First-principles data

Formula  System  Method  Remark  Total energy change on polarization reversal with the dopant configuration frozen [meV per formula unit]  c-axis spontaneous polarization, half the polarization change on switching [μC/cm2]
polar orthorhombic (Pca21) ZrO2 with Mo on 6.25% of the cation sites and compensating vacancies on 3.12% of the cation sites  stress-free, one quasi-random Zr29Mo2O64 cell, uniform polarization reversal with the polar and spacer layers swapping roles  r2SCAN meta-GGA  not checked against measurements  11.5  52.3